Sr3SSe2 [Immm]
functional: PBEsol
incompressibility: 48 GPa

C2N2 [Pbca], at 4 GPa
functional: vdW-DF3-opt1
cell volume per atom: 12.3 Å³/atom

MgThBr6 [C2/m]
functional: PET-MAD-S 1.6+D3(BJ) (machine-learned potential)
remark: without LO-TO splitting
top zone-centre optical mode: 248 cm⁻¹

LiSe [P-1]
functional: r2SCAN
cell volume per atom: 21.0 Å³/atom

SrPdF6 [Fm-3m]
functional: HSE06
isotropic Poisson ratio (VRH): 0.336

Hg3STe2 [Cmc21]
functional: r²SCAN+rVV10
cell volume per atom: 31.4 Å³/atom

In3AlN3As [Cm]
functional: HSE06
remark: doubtful
E_f: -0.16 eV/atom

monoclinic Cu2SiS3, uniaxial ε_[001] = +3.6%, ε⊥ = 0
functional: PBEsol
remark: doubtful
total (electronic + ionic) dielectric constant: 12.1

Ti4MoWAl6 [C2/m], +1.6% uniaxial strain along [010], other dimensions held
functional: r2SCAN
remark: without LO-TO splitting
top zone-centre optical mode: 359 cm⁻¹

BaSrH3I [C2/m]
functional: HSE06
calculated smallest valence-to-conduction band gap at the same k-point: 3.126 eV

CsGeSbBr6 [P312]
functional: MACE-MPA-0 (machine-learned potential)
incompressibility: 11 GPa

6H-silicon carbide, (10-10) plane strained biaxially by -1%
functional: GFN1-xTB (tight binding)
strain energy Es: 3.246 meV/atom
mean biaxial stress (tension positive): -4.657 GPa

RhAg5 [P4/mmm]
functional: r2SCAN
average DOS within approximately ±0.2 eV of the Fermi level: 0.558 states/eV per atom
spin polarization near EF: -42.04 %
largest atomic spin magnetic moment: 0.846 Bohr magnetons

Ge4C [C2/m]
functional: r2SCAN
cell volume per atom: 18.0 Å³/atom

IBr3Cl4 [Pm]
functional: PET-OMat-S+D3(BJ) (machine-learned potential)
incompressibility: 10 GPa

Ba2In3Ge [R-3m]
functional: HSE06
elastic stiffness constant C33: 59.85 GPa
elastic stiffness constant C44: 27.90 GPa
isotropic Poisson ratio (VRH): 0.212
longitudinal wave speed cL in a polycrystal: 3.364 km/s
aggregate shear-wave velocity VS: 2.034 km/s
Debye temperature from elastic constants: 216.7 K